DFT results

crystal, symmetry, system, functional, result
Zn4TeSSe2, Cm, -, DFT-PBEsol, calculated band gap 0.8 eV
Tl2CdPbS4, I-42m, -, HSEsol, electron effective mass 0.44 electron masses
Rb3KCu2Sb2, Pm, -1.2% uniaxial strain along [100], DFT-r2SCAN, lattice constant a 6.463 Å; lattice constant b 6.527 Å; lattice constant c 7.060 Å; density 3.917 g/cm³; mean distance to the nearest neighbour 3.054 Å; shortest distance from K to its first shell of neighbours 3.602 Å
Na2Sn3GeTe6, C2/m, -, PET-OMAD-S (machine-learned potential), volume 29 Å³ per atom